Calculated properties

We ran HSE06 on Re on Si's site in diamond cubic Si in Fd-3m (charge +1, spin 1, about Td symmetry, nucleus: Si with 4 Si at 2.35 to 2.37 Å, 3.88 Å from the atom with the most spin, mean of 12 alike) (remark: a mean over unlike nuclei or directions) and found that its net spin on the atom (in its Voronoi cell) is 0.021 electrons, its net s spin on the atom (in its PAW sphere) is 0.003 electrons and its net p spin on the atom (in its PAW sphere) is 0.009 electrons.